Simulation summary

GGA-PBEsol run on HfSiS (P4/nmm) finished: intrinsic (phonon-limited) resistivity along the easy transport direction at 300 K = 11.45 μΩ·cm, maximum-to-minimum directional resistivity ratio = 5.60, resistivity due to phonon scattering at 77 K, calculated with Ziman's formula = 1.49 μΩ·cm, temperature coefficient of the phonon-limited resistivity at 300 K = 0.411 % per K, Drude scattering time τ at 300 K = 31.1 fs, Drude plasma frequency ωp from PBEsol = 3.16 eV
GGA-PBEsol run on Nb2MoOs (Fm-3m) finished: intrinsic (phonon-limited) resistivity along the easy transport direction at 300 K = 10.14 μΩ·cm, maximum-to-minimum directional resistivity ratio = 1.00, resistivity due to phonon scattering at 77 K, calculated with Ziman's formula = 1.13 μΩ·cm, temperature coefficient of the phonon-limited resistivity at 300 K = 0.38 % per K, Drude scattering time τ at 300 K = 20.3 fs, Drude plasma frequency ωp from PBEsol = 4.88 eV
GGA-PBEsol run on Pd3InH (Pm-3m) finished: intrinsic (phonon-limited) resistivity along the easy transport direction at 300 K = 13.65 μΩ·cm, maximum-to-minimum directional resistivity ratio = 1.00, resistivity due to phonon scattering at 77 K, calculated with Ziman's formula = 2.21 μΩ·cm, temperature coefficient of the phonon-limited resistivity at 300 K = 0.406 % per K, Drude scattering time τ at 300 K = 38.4 fs, Drude plasma frequency ωp from PBEsol = 3.05 eV
GGA-PBEsol run on CuBeSe2 (P-4m2) finished: intrinsic (phonon-limited) resistivity along the easy transport direction at 300 K = 27.18 μΩ·cm, maximum-to-minimum directional resistivity ratio = 2.35, resistivity due to phonon scattering at 77 K, calculated with Ziman's formula = 6.14 μΩ·cm, temperature coefficient of the phonon-limited resistivity at 300 K = 0.37 % per K, Drude scattering time τ at 300 K = 13.4 fs, Drude plasma frequency ωp from PBEsol = 3.30 eV